Calculated properties

CsNa₂VSe₄ (I4̄2m, no. 121) | PET-OMat-S+D3(BJ) (machine-learned potential) | ΔHf -0.9 eV atom⁻¹
Cd₃Be₂Se₅ (Imm2, no. 44) | PBEsol+D3(BJ) (remark: doubtful: it includes the strain energy of another functional's geometry) | ΔHf -0.5 eV atom⁻¹
Al2GaP2As (Imm2) | GGA-PBEsol | ΔHf -0.5 eV atom⁻¹
NbNi₂ (P6₃/mmc, no. 194) | BEEF-vdW (remark: doubtful: it includes the strain energy of another functional's geometry) | ΔHf -0.2 eV atom⁻¹
GeH3Cl (Cmc21) | rev-vdW-DF2 (remark: doubtful: it includes the strain energy of another functional's geometry) | ΔHf -0.2 eV atom⁻¹
Pt2NiGe (Fmmm) | GGA-PBEsol | ΔHf -0.4 eV atom⁻¹
NiAs-type IrSn | r²SCAN | ΔHf -0.3 eV atom⁻¹
SnAsTe3 (P21/m) | GAM (remark: doubtful: it includes the strain energy of another functional's geometry) | ΔHf 0.1 eV atom⁻¹